Computed values

Q: What does DFT-r2SCAN give for Al6AuCuLa2(112) surface (P4mm) (top layer 2 Al, then La2Al4)?
A: The work function φ is 3.99 eV.